r2SCAN meta-GGA predicts that monoclinic Ti2HfWO8 (P2) (remark: doubtful: it includes the strain energy of another functional's geometry) has an energy of mixing from WTi3O8 and WHf3O8 in the C222 structure of -15.70 meV/atom.